Calculations on an O atom (bonded to 3 In and 1 Ga; 2.60 Å from the defect) at an O vacancy (charge +2; the missing O was bonded to 4 In; nearest metals In at 2.2 Å, In at 2.4 Å, In at 2.5 Å, In at 2.5 Å and In at 3.0 Å) in amorphous In-Ga-Zn oxide (In:Ga:Zn = 3:2:1) with LAK on r2SCAN geometries (remark: such values missed their lab check; a learned potential made the glass) yield a ¹⁷O NMR quadrupolar coupling parameter C_Q of 3.24 MHz.
Calculations on a free-standing (101) film of 6 cation layers cut from anatase (I41/amd) TiO2 (2×1 cell, bare, doped with 1 Hf for Ti per 39 Å² cell, dopants in the outermost cation layer) with PBEsol on r2SCAN+rVV10 geometries (remark: not checked against measurements) yield a solution energy (taking up monoclinic HfO2 and giving off rutile TiO2) of 0.462 eV per Hf and a dopant-induced shift in the vacuum-level step ΔE_vac (dopant side minus far side) of 0.15 eV.
With r²SCAN, we obtain for a Ga atom (neighbours O at 1.78, 1.82, 1.89 and 1.94 Å; nearest metal Ga at 2.66 Å; 3.71 Å from the defect) at an O vacancy (charge +2; the missing O was bonded to 2 In and 2 Ga; nearest metals Ga at 1.7 Å, Ga at 2.2 Å, In at 2.5 Å, In at 2.9 Å and Ga at 3.1 Å) in amorphous In-Ga mixed oxide with a molar In-to-Ga ratio of 1:5 (remark: not checked against measurements; a learned potential made the glass; includes a lasting rearrangement of the glass; without the cell's charged background, about 0.2 eV higher per unit of positive charge; with the core hole its sign may differ) a ΔE_B(Ga 1s, initial state) with respect to the pristine-film Ga average of 0.56 eV and a Ga 1s binding energy shift in the initial-state approximation, relative to the same atom without the defect of 0.50 eV.
Calculations on a surface O atom (bonded to Si, and to Nb of the adsorbate; 0.5 Å below the adsorbate-free surface's top heavy atom) beside the adsorbed product of the step O-H* + O-NbF4* → (O)2NbF3* + HF (earlier: NbF5 monomer binds at O-H and loses F as HF) on amorphous SiO2 with 4.1 OH per nm² (coverage 0.69 per nm²) with HSE06 ΔSCF on r2SCAN+rVV10 geometries (remark: its lab check passed, but had no case like this; one small patch, and a learned potential made the glass; the surface is metastable, as it has a lower form; the product may have lower forms) yield an O 1s core ionization energy (relative to the vacuum level of the surface with no adsorbate, calibrated using one experimental peak) of 537.52 eV and a ΔBE(O 1s) vs. the substrate peak of -0.64 eV.
Calculations on an uncharged 180° domain wall in a CuInP2S6-type monolayer of CuInP2Se6 (at +2% biaxial strain, started between two rows of mobile ions, two walls per 2 cells) with r2SCAN+rVV10 (remark: not checked against measurements; the wall may be at a saddle, and functionals differ widely) yield a DW energy E_DW (negative if the striped state is preferred) of -5.95 meV/Å and a maximum polar displacement between domain walls normalized to the single-domain value of 1.02.
With TASK on r2SCAN geometries, we obtain for Sb-site-doped AlSb (F-43m) with 2.7×10²⁰ Te atoms per cm³ (1.56% of that sublattice) (non-SOC calculation, ordered array of charge-neutral dopants, undoped r2SCAN+rVV10 cell parameters) (remark: not checked against measurements) a band velocity renormalization v/v_undoped at the Fermi surface (corrected for Brillouin-zone folding) of 0.99, an unfolded spectral weight at the Fermi wave vector k_F of 91 %, a fraction of the band's weight on tellurium at the Fermi surface of 3.3 % and a host band weight on the substitution site before doping (at the Fermi surface) of 0.9 %.
With r²SCAN, we obtain for an O atom (bonded to 3 In and 1 Ga; 3.02 Å from the defect) at an O vacancy holding one H (charge -1; as H on metal; the missing O was bonded to 2 In and 1 Ga; nearest metals Ga at 1.6 Å, In at 1.9 Å, In at 2.4 Å, In at 3.1 Å and Ga at 3.1 Å) in amorphous In-Ga oxide (In:Ga = 2:1) (remark: such values missed their lab check; a learned potential made the glass; metals trap two of the electrons, and in HSE06 such forms are almost never as stable as charge +1) a ¹⁷O NMR quadrupolar coupling parameter C_Q of -3.01 MHz and an EFG asymmetry parameter η of 0.47.
With optB86b-vdW on r2SCAN geometries, we obtain for vacancy-assisted Y migration in Au (Fm-3m, no. 225) (substitutional on the Au site, paired with V_Au) (remark: not checked against measurements) a migration barrier in all three dimensions of 0.63 eV, a highest saddle-point energy for solute jumps, relative to the most stable solute–vacancy pair of 0.63 eV and a solute–vacancy binding energy (positive = attractive) of 0.02 eV.
Calculations on H adsorbed on the Al/Sc-terminated Al3Sc(111) surface with 6.9 preadsorbed Sc atoms per nm² (cell cross-section 1.16 nm^2) with optB88-vdW//rev-vdW-DF2 (remark: the same calculation in rev-vdW-DF2 missed its lab check on clean surfaces; the program warned about an electronic state) yield an E_f [reference species: H2(g)] of -1.15 eV and a coverage-induced change in adsorption energy from the clean surface (positive if weaker) of -0.72 eV.
With PBE0-D4//rev-vdW-DF2, we obtain for solid CuTi2(OiPr)9Cl (molecular solid crystallizing in P-1, primitive cell containing 2 formula units) (remark: the same calculation in rev-vdW-DF2 missed its lab check on differences between like compounds) a sublimation energy at 0 K without ZPE of 139.8 kJ mol⁻¹, an enthalpy of sublimation at 298 K, estimated as the static sublimation energy minus 2RT of 134.9 kJ mol⁻¹ and a static sublimation energy (D4 dispersion term only) of 160.3 kJ mol⁻¹.
With HSE06-D3(BJ)//r2SCAN+rVV10, we obtain for the ligand transfer F* + TiCl4 → Cl* + TiFCl3, which hands Cl to a top La atom (originally bonded to 9 F; already with 2 Cl in place of as many F) on LaF3(0001) (1.33 nm² cell) (remark: not checked against measurements; other bonds change too) an energy of reaction between the separated reactants and the separated products of -0.35 eV, a reaction energy to the adsorbed products, referenced to the separated reactants, excluding desorption of -1.82 eV and a desorption energy of the product molecule of 1.48 eV.
Calculations on Cl in an interstitial position in Ru-Ti compound RuTi (Pm-3m, no. 221) (most stable position, Cl coordination: 2 Ru + 4 Ti, Cl precursor: HCl, by-product: H2) with PBEsol on rescaled r2SCAN geometries (remark: not checked against measurements) yield a heat of solution without zero-point correction of 5.71 eV and a dissolution energy with r2SCAN zero-point correction of 5.74 eV.
With r2SCAN-D4//ωB97X-D3(BJ), we obtain for the gas-phase ligand exchange Sc(Me-amd)Cp2 + SiH2Cl2 → ScCp2Cl + SiH2ClN(C(CH3)(NCH3))(CH3) (Me-amd: N,N'-dimethylacetamidinate) (remark: not checked against measurements) a relative enthalpy ΔH of the singlet TS in step 2 of 2 at 298 K (separated reactants as zero) of 14.5 kJ mol⁻¹.
Calculations on a Sc-site vacancy in cubic Sc2O3 (Ia-3, no. 206) (Sc site, CN = 6 (O), d_avg = 2.12 Å, M = 0 μB (q = +1), 1 μB (q = 0)) with r²SCAN (remark: the spin is unsure; may be a broken-symmetry spin state; such values missed their lab check) yield an effective phonon energy ħΩ in charge state +1, along the +1/0 configuration coordinate of 35 meV, a lattice relaxation energy in charge state 0, starting from the relaxed structure of charge state +1 of 0.87 eV, a Huang–Rhys S of the final charge state 0 after a vertical transition at the geometry of charge state +1 of 16, an effective phonon energy ħΩ in charge state 0, along the +1/0 configuration coordinate of 47 meV and an emission linewidth at 0 K for electron capture by the +1 charge state of 0.54 eV.
Calculations on cleavage through a sheet of Ir on Ti sites in the (100) plane of titanium nitride TiN (Fm-3m, no. 225) (2.79 Ir/nm² (1 per 4 in-plane primitive cells), charge-neutral cell, cleaved between planes 2.12 Å apart, Ti and N in the outermost layer of both faces) with PBEsol on rescaled r2SCAN geometries (remark: not checked against measurements; may be of another magnetic state) yield a change in work of separation per Ir solute atom vs. the undoped crystal, without surface relaxation of -1.35 eV, a maximum traction under rigid separation (estimated at the r2SCAN peak-traction opening) of 30.2 GPa and a relative shift of the maximum traction from the pure-crystal value, estimated at the opening of maximum traction in r2SCAN of -10.0 %.
Calculations on vacancy-assisted Re migration in Ni-Al compound Ni2Al3 (P-3m1, no. 164) (substitutional on the Ni site, paired with V_Ni) with optB86b-vdW on r2SCAN geometries (remark: the same calculation in r2SCAN missed its lab check) yield an extrinsic diffusion activation energy (fixed vacancy concentration) of 2.20 eV.
Calculations on an In atom (neighbours O at 2.08, 2.13, 2.20, 2.46 and 2.57 Å; H at 1.75 Å; nearest metal Ga at 3.02 Å; 1.75 Å from the defect) at an O vacancy holding two H (charge +2; as one H on metal and a hydroxyl; the missing O was bonded to 2 In and 1 Zn; nearest metals In at 1.8 Å, Zn at 2.5 Å, Zn at 2.7 Å, In at 2.8 Å and Zn at 3.2 Å) in amorphous 2:1:2 indium-gallium-zinc oxide with HSE06 ΔSCF on r2SCAN geometries (remark: not checked against measurements; a learned potential made the glass; the structure isn't a minimum in HSE06; includes a lasting rearrangement of the glass; without the cell's charged background, about 0.2 eV higher per unit of positive charge) yield a ΔBE(In 3d) relative to the In mean in the defect-free film of 0.42 eV.
With r2SCAN+rVV10 with PBEsol's Born charges and ε∞, we obtain for a perovskite cell of 8 CaTiO3 units with co-substitution of 2 Ca by Bi and 2 Ti by Sc (one stress-free quasi-random supercell, space group: P1, pseudocubic axes: a ≤ b ≤ c, single domain, temperature: 0 K, strain: fixed) (remark: this method missed its lab check; the perovskite cell's tilts and polarity may come from its cation order; the cell is polar, so this may be a frozen ferroelectric's response; r2SCAN+rVV10 overestimates undoped CaTiO3's permittivity) an isotropic average of the static dielectric tensor of 82.0, a zero-frequency relative permittivity along a of 101, a static ε_r along b of 62.6 and a static permittivity ε_c of 82.3.
With PBEsol on r2SCAN geometries, we obtain for vacancy-assisted Re migration in rhodium silicide RhSi (Pnma, no. 62) (at a Rh lattice site with a paired Rh vacancy, cell axes ordered b < a < c, rich limits bounded by the pure elements or by spontaneously forming vacancies, no competing compounds included) (remark: the same calculation in r2SCAN missed its lab check; diffusion in real samples may be far faster) a diffusion activation energy at the equilibrium vacancy concentration under Rh-rich conditions of 5.65 eV and a diffusion activation energy at the equilibrium vacancy concentration under Si-rich conditions of 3.88 eV.
Calculations on Cu on Y's site in cubic Y2O3 (Ia-3) (charge 0, spin 1, on the Y site with 6 O at a mean 2.28 Å, about S6 symmetry, nucleus: Cu with 6 O at 2.13 Å, part of the defect and with the most spin) with HSE06 yield a N↑ − N↓ in the atom's Voronoi cell of 0.980 electrons, a s-projected spin magnetization within the atom's PAW sphere of -0.009 electrons, a net p-electron spin within the atom's projector augmented-wave sphere of -0.012 electrons and a d-orbital spin population in the atom's PAW sphere of 1.026 electrons.
With r2SCAN+rVV10, we obtain for HfO2 with the monoclinic P21/c structure and dual cation substitution by Al (6.25%) and Nb (6.25%) (coherent with the (001) plane of the polar phase at +2% biaxial strain, in its own most stable orientation, one SQS supercell (Hf28Al2Nb2O64)) a mean bond length around Al of 1.941 Å and a mean bond length around Nb of 2.035 Å.
Calculations on TiCpCl3 adsorbed on Al-terminated Al3Ti(110) precovered with 17.1 H per nm² (cell cross-section 1.4 nm^2) with rev-vdW-DF2 (remark: this method missed its lab check on clean surfaces; the layer rearranges into a higher form than its reference, and a lower one may exist; the search may have missed a lower arrangement of the layer) yield an adsorbate binding energy (negative = attractive) of -1.11 eV and a coverage-induced change in adsorption energy from the clean surface (positive if weaker) of -0.19 eV.
Calculations on the band of the bend of OH bonded to Ga and In (the highest in wavenumber of 3 such; one mode per cell) at the reacting site after the step O-H* + O-AlCl2* → (O)2AlCl* + HCl (earlier: AlCl3 monomer binds at O-H and loses Cl as HCl) on amorphous InGaZnO4 with 6.9 OH per nm² (1.2 nm² cell) with r2SCAN+rVV10 (remark: not checked against measurements; one small patch, and a learned potential made the glass; other bonds also changed, which the equation doesn't show; the product may have lower forms) yield an infrared band strength per cell for out-of-plane polarisation of 3.4 km/mol.
With HSE06 on r2SCAN geometries, we obtain for amorphous La2Si2O7 with one added Ir atom (lowest-energy site per supercell, averaged over supercells) (remark: not checked against measurements; a learned potential made the glass) an ε(3+/2+) − E_v of 2.05 eV, an ε(2+/1+) − E_v of 2.61 eV, an ε(1+/0) − E_v of 3.50 eV and an ε(0/1−) − E_v of 3.84 eV.